Calculated properties

compound	space group	method	remark	top optical phonon [cm-1]
MoZn3O6	R-3	DFT (r2SCAN)	without LO-TO splitting	812